Calculated properties

Task: estimate the r2SCAN+rVV10 result for substitutional As on the S site (site 1 of 2) in Al₂Ag₂S₃Te in C2 (1 in 12) (remark: doubtful).
Answer: net μ_spin per cell 0.333 μ_B and largest local magnetic moment (spin contribution) 0.080 μ_B

Task: estimate the rev-vdW-DF2 result for the (101) surface of Ti2VGe2 in P4/mbm (6.2 Å film).
Answer: E_vac − E_F 3.93 eV

Task: estimate the HSE06 result for AlGd₃O₆ in Cmc2₁.
Answer: theoretical max. energy gap near E_F 5.679 eV, theoretical gap between the highest occupied and lowest unoccupied levels 5.679 eV and largest local magnetic moment (spin contribution) 6.930 μ_B

Q: What does r2SCAN give for NaAlI4 in I-4?
A: The theoretical max. energy gap near E_F is 4.379 eV and the theoretical gap between the highest occupied and lowest unoccupied levels is 4.379 eV.

Q: What does PET-OMat-S (machine-learned potential) give for IrNb₃Ru₆Cu₆ in P3m1?
A: The E_f is 0.01 eV atom⁻¹.

Q: What does rev-vdW-DF2 give for Y4PoTe3 in Pm-3m?
A: The bulk modulus is 63 GPa.

Q: What does vdW-DF3-opt2 give for the (100) surface of Sn₄Au₃ in C2/m (11.3 Å film) (remark: doubtful: it includes the strain energy of another functional's geometry)?
A: The surface energy σ is 0.81 J m⁻².

Task: estimate the BEEF-vdW result for the (100) surface of FeZr₂Si₂ in P4/mbm (9.2 Å film).
Answer: E_vac − E_F 3.92 eV